DFT results

[PBEsol] intermetallic Nb2IrPd in P4/mmm: lowest zone-center optical phonon frequency (negative if imaginary) = 102.3 1/cm
[PET-OMat-S (machine-learned potential)] CaRuIrSi2 (calcium ruthenium iridium silicide) in I-4m2: lowest zone-center optical phonon frequency (negative if imaginary) = 158.0 1/cm
[MACE-MPA-0 (machine-learned potential)] intermetallic LaY4 in R-3m: lowest zone-center optical phonon frequency (negative if imaginary) = 36.94 1/cm
[PBEsol] MgHfNiCu in F-43m: lowest zone-center optical phonon frequency (negative if imaginary) = 113.7 1/cm
[PBEsol] intermetallic BaPtZn in P63/mmc: lowest zone-center optical phonon frequency (negative if imaginary) = 49.20 1/cm
[PET-OMat-S (machine-learned potential)] SnBiSe3 (tin bismuth selenide) in P21/m: lowest zone-center optical phonon frequency (negative if imaginary) = 38.54 1/cm
[PBEsol] Co7Pt3 in C2/m: lowest zone-center optical phonon frequency (negative if imaginary) = 94.16 1/cm
[MACE-MPA-0 (machine-learned potential)] intermetallic BaCu2In in P63/mmc: lowest zone-center optical phonon frequency (negative if imaginary) = 36.55 1/cm
[PET-OMat-S (machine-learned potential)] intermetallic TaCoNi in I4mm: lowest zone-center optical phonon frequency (negative if imaginary) = 170.6 1/cm
[rVV10] SnZnSSe in P3m1: lowest zone-center optical phonon frequency (negative if imaginary) = 17.59 1/cm
[MACE-MPA-0 (machine-learned potential)] CsLiCd3O4 (cesium lithium cadmium oxide) in Cm: lowest zone-center optical phonon frequency (negative if imaginary) = 47.45 1/cm
[PBEsol] intermetallic HfRhNiZn in I-4m2: lowest zone-center optical phonon frequency (negative if imaginary) = 135.3 1/cm
[MACE-MPA-0 (machine-learned potential)] intermetallic LaAg4Al2 in I4/mmm: lowest zone-center optical phonon frequency (negative if imaginary) = 19.09 1/cm
[MACE-MPA-0 (machine-learned potential)] LaYO4 (lanthanum yttrium oxide) in Cm: lowest zone-center optical phonon frequency (negative if imaginary) = 104.5 1/cm
[PET-OMat-S (machine-learned potential)] intermetallic SrRh2Ga2 in I4/mmm: lowest zone-center optical phonon frequency (negative if imaginary) = 102.2 1/cm
[PET-MAD-S 1.6 (machine-learned potential)] intermetallic Ca2Cu2Ga in C2/c: lowest zone-center optical phonon frequency (negative if imaginary) = 78.33 1/cm
[PBEsol] FeMnSc2CGe2 in Cm: lowest zone-center optical phonon frequency (negative if imaginary) = 131.7 1/cm
[EAM (force field)] Ta4Au in Fmmm (remark: doubtful: it relaxed to a cell whose proportions differ from the given one's by over 8%): lowest zone-center optical phonon frequency (negative if imaginary) = 29.82 1/cm
[PBEsol] CdPb4S3Se2 in I4mm: lowest zone-center optical phonon frequency (negative if imaginary) = 17.29 1/cm
[PBEsol] KBiSe2 in R3m: lowest zone-center optical phonon frequency (negative if imaginary) = 67.55 1/cm
[MEAM (force field)] intermetallic MnCo8 in I4/mmm: lowest zone-center optical phonon frequency (negative if imaginary) = 163.4 1/cm
[PBEsol] Mn2Ag2AlS6 (manganese silver aluminum sulfide) in C2/m: lowest zone-center optical phonon frequency (negative if imaginary) = 36.34 1/cm
[MACE-MPA-0 (machine-learned potential)] Ba2Cu3BiO6 (barium copper bismuth oxide) in P4/mmm: lowest zone-center optical phonon frequency (negative if imaginary) = 41.93 1/cm
[PBEsol] VMo3Ga2C2 (vanadium molybdenum gallium carbide) in P3m1: lowest zone-center optical phonon frequency (negative if imaginary) = 85.82 1/cm